First-principles data

crystal, space group, theory, bulk modulus B_0 [GPa]
CdCu4In, F-43m, PET-OMat-S (machine-learned potential), 101
C12H4F4I2O2, P-1, r2SCAN+D3(BJ), 10
Ta5Mo2, "C2/m, monoclinic", EAM (force field), 207
FeAl6Ge2, "P-62m, hexagonal", DFT (PBEsol), 94